Computed values

crystal	space group	system	method	result
pseudo-scheelite CsO4I(001) surface	-	t_film = 21.6 Å	HSE03+SOC	calculated energy band gap 4.55 eV
Cd3Zn2Te5	#8	-	bond-order (force field)	lowest zone-center optical phonon frequency (negative if imaginary) 54.21 cm⁻¹
Fe3Co3Pt2Ni2	P4mm	-	r²SCAN	V/N 12.1 Å3/atom
Rb2LaOsO6(110) surface	#225	t_film = 9.0 Å	optB88-vdW	D(E) averaged from about 0.2 eV below to about 0.2 eV above E_F 0.405 states/eV per atom
Mg2STe(11-20) surface	#160	t_film = 12.8 Å	r²SCAN	surface energy σ 0.35 J/m²
V6FeIr	#200	-	HSE06	calculated energy band gap 0.00 eV
Tl2HfSe3(010) surface	#11	t_film = 4.0 Å	BLYP	electron affinity 3.34 eV
TiV7O16	#1	-	GGA-PBEsol	V/N 10.0 Å3/atom